DFT results

According to DFT (PBEsol), TiSi2NbC4 (space group P3m1, No. 156) (-1.6% biaxial strain in the (0001) plane) has a lattice constant a of 3.128 Å, a lattice constant c of 10.94 Å, a density of 4.389 g/cm³, a mean distance to the nearest neighbour of 1.926 Å, a shortest distance from Nb to its first shell of neighbours of 2.035 Å and a longest distance from Nb to its first shell of neighbours of 2.136 Å.